Simulation summary

The recoil ejection of HfBr from the surface of rearranged form of bare monoclinic HfO2(001), then modified (O replaced by 2 Br: 0.9 per nm²) (kick along the outward normal to the group HfBr as a whole with ligands that it shared with its neighbours, which has 5 Hf-O and 2 Br-Hf bonds to the surface and whose Hf lies 1.92 Å below the highest atom, 1.06 nm² cell at 0 K) was studied in r²SCAN molecular dynamics (remark: not checked against measurements), where its estimated final outward KE of escaped HfBrO₂ following a recoil of 20.49 eV equals 0.09 eV, its estimated final outward KE of escaped HfBrO₂ following a recoil of 23.96 eV equals 4.7 eV and its estimated final outward KE of escaped HfBrO₂ following a recoil of 30.47 eV equals 12.17 eV.